Al2InP2As(10-10) surface (P63mc, hexagonal), thickness t = 10.4 Å by PBEsol+D3 => IP 4.9 eV
Hf2ZrNi2Si3 (C2/m), Ga substituting for Si (next to 1 Hf, 3 Ni, 1 Si and 4 Zr), 8.33% Ga by r2SCAN+rVV10 => mean density of states in a window of roughly ±0.4 eV centred on E_F 0.516 states/eV per atom
SnCsSb (P3m1, trigonal), Se(Sb), 1/9 substitution by DFT (LDA) (remark: doubtful) => calculated widest band gap in the vicinity of the Fermi level 0.204 eV
PtMg2SrSi(100) surface (I4mm, tetragonal), thickness t = 8.8 Å by DFT-r2SCAN => work function φ 3.4 eV
Ga6Al2Se5S3 (P3m1), Te substituting for S (site 2 of 3), 1 in 9 by vdW-DF (remark: doubtful: it includes the strain energy of another functional's geometry) => energy of substitution 0.9 eV
Cu4SiGeTe6 (Cm, monoclinic) by HSEsol => mean atomic volume 26 Å³/atom
La2Ni2Zn (Immm) by DFT-HSE06 => calculated energy band gap 0.0 eV
stannite-type copper zinc germanium selenide, Mg(Zn), 1/4 substitution by r2SCAN0 (remark: doubtful) => calculated widest band gap in the vicinity of the Fermi level 1.730 eV; vs lab value: undoped Cu2ZnGeSe4 (phase not stated): band gap 1.63 eV (direct)
ordered InAs0.2Sb0.8(100) surface (I-4, tetragonal), thickness t = 20.3 Å by HISS+SOC => calculated minimum vertical band gap 0.963 eV
In3CuIr2Mg3(10-10) surface (P-62m, hexagonal), thickness t = 13.2 Å by vdW-DF-cx (remark: doubtful: it includes the strain energy of another functional's geometry) => surface energy 1.6 J m-2
La4Sn2O (I4/mmm) by MACE-MPA-0 (machine-learned potential) => mean atomic volume 30 Å³/atom
GaMnCuSeS2 (P1, triclinic) by DFT-PBEsol (remark: not the ground state) => mean nearest-neighbour (NN) distance of selenium for a coordination number of 4 2.460 Å
InSnBi (I4mm), (100) surface, 3.6 Å film by PET-OMat-S (machine-learned potential) => surface energy 0.3 J m-2
Zr2Pd2Ag2InAl (P-4m2), neutral Al vacancy, 32-atom cell, from the pure elements by SCAN+rVV10 (remark: doubtful: it includes the strain energy of another functional's geometry) => defect formation energy 3.1 eV
MgTa2O6 (C2/m) by DFT-PBEsol => polycrystalline shear modulus in the Voigt-Reuss-Hill approximation 47.39 GPa, aggregate Young's modulus Y (VRH) 125.4 GPa, highest Γ-point phonon frequency of the simulation cell 853.1 cm^-1, Poisson's ratio (Voigt–Reuss–Hill average) 0.323, polycrystalline longitudinal elastic wave velocity v_l 5.019 km/s, transverse acoustic velocity v_T in polycrystalline form 2.564 km/s
BiY4La4Sb3 (I4mm, tetragonal) by DFT-PBEsol => K_0 60 GPa